Simulation summary

compound	symmetry	system	functional	minimum Ar-Ti distance [Å]	minimum Ar-Al distance [Å]	d(Ar–V_Al) with the vacancy at the nearest ideal Al site [Å]
TiAl3	I4/mmm	Ar trapped at a vacancy of Al, the lowest of the inequivalent Al sites, Ar next to 4 Ti and 8 Al	r²SCAN	2.72	2.99	0.00